HSE06 run on monoclinic Cd3HgF8 (Pm, monoclinic) (remark: doubtful: it includes the strain energy of another functional's geometry) finished: E_mix (ref. HgF2 and CdF2, both Pnma) = 1.181 meV/atom